First-principles data

Compound & Symmetry & Theory & Result \\
\hline
4H-BaMnO$_2$ & - & r2SCAN+U & m*$_{DOS}$ (electrons) 0.73 m_0; 300 K effective density of conduction-band states N$_C$ 1.6e+19 cm⁻³; CB1–CB2 separation within the CBM spin channel 0.49 eV; hole effective mass 21 m_0; density-of-states mass m$_d$* for holes 19 m_0; valence band effective density of states N$_v$ at room temperature 2e+21 cm⁻³ \\
lanthanum gold oxide LaAuO & P4/nmm & r2SCAN & m*$_{DOS}$ (electrons) 1.4 m_0; 300 K effective density of conduction-band states N$_C$ 4.4e+19 cm⁻³; energy separation between the two lowest conduction bands 0.00 eV; hole effective mass 0.64 m_0; density-of-states mass m$_d$* for holes 1.3 m_0; valence band effective density of states N$_v$ at room temperature 3.8e+19 cm⁻³ \\
C$_{10}$H$_9$FN$_2$O$_4$ & P$\bar{1}$ & r2SCAN+rVV10 & m*$_{DOS}$ (electrons) 12 m_0; 300 K effective density of conduction-band states N$_C$ 1.1e+21 cm⁻³; energy separation between the two lowest conduction bands 0.00 eV; hole effective mass 6.1 m_0; density-of-states mass m$_d$* for holes 5.4 m_0; valence band effective density of states N$_v$ at room temperature 3.2e+20 cm⁻³ \\
C$_6$H$_{16}$Cl$_4$N$_4$Pt & P2$_1$/c & r2SCAN+rVV10 & m*$_{DOS}$ (electrons) 7.4 m_0; 300 K effective density of conduction-band states N$_C$ 5.1e+20 cm⁻³; energy separation between the two lowest conduction bands 0.00 eV; hole effective mass 5.7 m_0; density-of-states mass m$_d$* for holes 4.7 m_0; valence band effective density of states N$_v$ at room temperature 2.5e+20 cm⁻³ \\
KNiIO6 & P312 & r2SCAN & m*$_{DOS}$ (electrons) 8.5 m_0; 300 K effective density of conduction-band states N$_C$ 6.2e+20 cm⁻³; energy separation between the two lowest conduction bands 0.30 eV; hole effective mass 7.0 m_0; density-of-states mass m$_d$* for holes 9.6 m_0; valence band effective density of states N$_v$ at room temperature 7.5e+20 cm⁻³ \\
BaLaAgSe3 & Cmcm & r2SCAN+rVV10 & m*$_{DOS}$ (electrons) 0.82 m_0; 300 K effective density of conduction-band states N$_C$ 1.9e+19 cm⁻³; energy separation between the two lowest conduction bands 0.31 eV; hole effective mass 0.98 m_0; density-of-states mass m$_d$* for holes 1.1 m_0; valence band effective density of states N$_v$ at room temperature 2.9e+19 cm⁻³ \\
copper gold aluminum telluride CuAuAl$_2$Te$_4$ & Pmn2$_1$ & r2SCAN+rVV10 & m*$_{DOS}$ (electrons) 0.15 m_0; 300 K effective density of conduction-band states N$_C$ 1.4e+18 cm⁻³; energy separation between the two lowest conduction bands 0.12 eV; hole effective mass 0.46 m_0; density-of-states mass m$_d$* for holes 0.71 m_0; valence band effective density of states N$_v$ at room temperature 1.5e+19 cm⁻³ \\
RbMo(SO4)2 & P-3 & r2SCAN+U & m*$_{DOS}$ (electrons) 10 m_0; 300 K effective density of conduction-band states N$_C$ 8.3e+20 cm⁻³; CB1–CB2 separation within the CBM spin channel 0.00 eV; ΔE from CBM to opposite-spin CBM 0.17 eV; hole effective mass 22 m_0; density-of-states mass m$_d$* for holes 17 m_0 \\
sodium indium oxide NaInO$_2$ & R$\bar{3}$m & r2SCAN & m*$_{DOS}$ (electrons) 0.30 m_0; 300 K effective density of conduction-band states N$_C$ 4.2e+18 cm⁻³; energy separation between the two lowest conduction bands 3.90 eV; hole effective mass 3.0 m_0; density-of-states mass m$_d$* for holes 11 m_0; valence band effective density of states N$_v$ at room temperature 8.8e+20 cm⁻³ \\
potassium barium osmium oxide KBaOsO$_4$ & I4mm & r2SCAN & m*$_{DOS}$ (electrons) 3.3 m_0; 300 K effective density of conduction-band states N$_C$ 1.5e+20 cm⁻³; CB1–CB2 separation within the CBM spin channel 0.37 eV; hole effective mass 4.0 m_0; density-of-states mass m$_d$* for holes 6.8 m_0; valence band effective density of states N$_v$ at room temperature 4.4e+20 cm⁻³ \\
actinium tin ruthenium oxide AcSnRuO$_6$ & P$\bar{3}$1c & r2SCAN & m*$_{DOS}$ (electrons) 5.8 m_0; 300 K effective density of conduction-band states N$_C$ 3.5e+20 cm⁻³; CB1–CB2 separation within the CBM spin channel 0.00 eV; hole effective mass 3.4 m_0; density-of-states mass m$_d$* for holes 4.0 m_0; valence band effective density of states N$_v$ at room temperature 2e+20 cm⁻³ \\
KTlCdGeTe4 & I222 & r2SCAN+rVV10 & m*$_{DOS}$ (electrons) 0.86 m_0; 300 K effective density of conduction-band states N$_C$ 2e+19 cm⁻³; energy separation between the two lowest conduction bands 1.56 eV; hole effective mass 0.82 m_0; density-of-states mass m$_d$* for holes 2.8 m_0; valence band effective density of states N$_v$ at room temperature 1.2e+20 cm⁻³ \\